DFT results

At the r2SCAN level, Rh3 Si4 Y2 Zn1 (space group P4̄m2) shows a Rh–Si nearest-neighbor distance of 2.35 Å, a Zn–Si nearest-neighbor distance of 2.48 Å and an Y–Si nearest-neighbor distance of 3.09 Å.
According to r2SCAN+U, Ba2 Cu1 O6 Pt1 (space group P3̄m1) has a worst-axis ρ0λ of 90.5 ×10⁻¹⁶ Ω m² and a spin polarisation of the current of 30 %.
At the r2SCAN level, CaCuGe3 (space group P2/m) shows a ⟨ε2^inter⟩ (800–2500 nm) of 32.
According to r2SCAN shifted to the HSE06 gap, beta-Ca₃N₂ has a n∞ of 2.39, an electronic dielectric constant of 5.71, a refractive index at a wavelength of 589 nm of 2.71, a long-wavelength birefringence of 0.211, a double refraction for 589 nm light of 0.480 and a direct-transition absorption onset at α = 1 × 10⁴ cm⁻¹ of 1.85 eV.
According to r2SCAN, Ga4 Ir1 La1 (space group Cmcm) has a worst-axis ρ0λ of 36.1 ×10⁻¹⁶ Ω m².
According to r2SCAN, Ca3La (space group P4/nmm) (remark: metallic, and in good metals electrons carry most of the heat) has a bulk-to-shear modulus ratio of 1.71, a longitudinal speed of sound of 3.63 km/s, a transverse wave speed cT of 2.08 km/s, a vm of 2.31 km/s, a Debye temp. of 198 K and a glass limit of κ_lat of 0.36 W/(m K).
According to r2SCAN, Fe4 Mn1 Ti5 (space group P4/mmm) has a shear modulus of 102 GPa, a Young's modulus E of 257 GPa, a Poisson ratio (ν) of 0.26, a D_calc of 6.73 g/cm3, an inverse volume compressibility of 176 GPa and a universal anisotropy index (5G_V/GR + KV/KR − 6) of 0.37.
At the HSE06 level, K2IrCl5·H2O (space group Pnma) shows a calculated band gap of 3.42 eV.